Computed values

At the SevenNet-l3i5 (machine-learned potential) level, Zr3Co3GeSi2 (P-6) shows a bulk modulus of 165 GPa.
According to revPBE+D3(BJ), silver oxide (P-3m1) (using the Ag2F cell parameters) has a bulk modulus of 73 GPa.